Computed values

GGA-PBEsol gives Ta3TiMo2Pt2 [I4mm] an electronic density of states near the Fermi level (within about 0.4 eV) of 0.757 states/eV per atom and a maximum phonon frequency at Γ (simulation cell) of 258.8 cm-1.